Simulation summary

Formula, Space group, System, Functional, Remark, Result
wurtzite MgTe, P6_3mc, applied [1-100]–[11-20] shear of +3.6%, DFT-LDA, -, mh* (harmonic average over directions) 0.483 m_e
Fe6In2SnSb, P-6m2, -, SevenNet-0 (machine-learned potential), -, elastic modulus C44 26.91 GPa; Poisson's ratio from the Hill-averaged bulk and shear moduli 0.383; longitudinal acoustic velocity (polycrystalline average) 4.099 km/s; transverse sound velocity vt of the polycrystalline aggregate 1.788 km/s; Debye temperature from elastic constants 234.9 K
ZnWN2, P6_3mc, under an applied pressure of 20 GPa, GGA-PBEsol, -, atomic volume 9.8 Å^3/atom
C3H9ClGe, P2_1/m, -, r2SCAN+D3(BJ), -, atomic volume 11.0 Å^3/atom
MnPd7, R-3m, -, GGA-PBEsol, -, atomic volume 14.5 Å^3/atom
Ca4Mg4Si3Ge, I4mm, "(001) plane strained biaxially by +1.5%, remaining dimensions unchanged", HSE06 hybrid DFT, -, calculated minimum direct band gap 0.505 eV; total energy per atom referenced to zero strain 4.185 meV/atom; direction-averaged in-plane stress σip (positive for tension) 1.730 GPa
Sn3SSeTe, Cm, -, WC, doubtful, calculated band gap 0.00 eV
ZrAg3, Pm-3m, -, HSE06 hybrid DFT, -, calculated band gap 0.00 eV